TaZr3CN3 in Pmm2, orthorhombic (lattice parameters set to HfZr3CN3 values) was studied in AM05 (remark: doubtful: the k-mesh, or the interpolation on it, may be too coarse), where its near-Fermi-level density of states (DOS, window half-width ≈ 0.2 eV) equals 0.328 states/eV per atom.
Within DFT (PBEsol), Y5LuN6 in C2/m, monoclinic is found to have a wavenumber of the lowest-lying optical phonon at the Brillouin zone centre (negative if imaginary) of 123.2 cm-1.
Mg2Au2AlGa in P-4m2, tetragonal was studied in DFT (r2SCAN), where its near-Fermi-level density of states (DOS, window half-width ≈ 0.4 eV) equals 0.367 states/eV per atom, its highest zone-center phonon frequency of the computed cell equals 288.1 cm-1 and its mixing enthalpy with respect to F-43m MgAuGa and F-43m MgAuAl equals -1.920 meV/atom.
Within HSEsol, MgScAg2 in Fm-3m, cubic (lattice parameters set to MgScCu2 values) is found to have a calculated band gap of 0.00 eV.